With DFT (r2SCAN), we obtain for the (1 0 0) surface of Ta5Mn in P4/mmm, tetragonal (terminated by 3 Ta over Ta2Mn) a WF of 3.9 eV.
With DFT (r2SCAN), we obtain for the (0 0 1) surface of Nb4RhIr3 in Pmmm, orthorhombic (terminated by NbIr over NbIr and NbIr) a WF of 4.6 eV.
With DFT (r2SCAN), we obtain for the (10-11) surface of MgPdO3 in R3c, rhombohedral (terminated by O over Mg, O and Pd) a WF of 5.6 eV.
Calculations on the (1 0 3) surface of V3Au2 in I4/mmm, tetragonal (terminated by V over Au) with DFT (r2SCAN) yield a WF of 4.1 eV.
With DFT (r2SCAN), we obtain for the (0 1 0) surface of Cu2ZnGeTeS3 in Cm, monoclinic (terminated by ZnGeTeS over Cu) a WF of 5.4 eV.
With DFT (r2SCAN), we obtain for the (1 0 1) surface of La5Si3O in I4/mcm, tetragonal (terminated by La over SiO) a WF of 2.4 eV.
With DFT (r2SCAN), we obtain for the (1 0 0) surface of NaTl-type NaIn (terminated by NaIn over NaIn) a WF of 3.2 eV.
Measurements on UB12 (Fm-3m) find a work function of 2.96 eV (298 K). With DFT (r2SCAN), we obtain for the (1 1 1) surface of uranium dodecaboride (UB12) in Fm-3m, cubic (terminated by 6 B over 3 B) a WF of 6.3 eV.